rhombohedral Sc₂GeSe (R3̄m) was studied in r²SCAN, where its mean atomic volume equals 21 A^3/atom.
orthorhombic ordered Ga₀.₂₅In₀.₅Al₀.₂₅N (Cmmm) was studied in r²SCAN, where its mean atomic volume equals 11 A^3/atom.